Simulation summary

## K3LiTl2I6 (C2/m)
r2SCAN+rVV10 results
calculated bandgap energy: 3.5 eV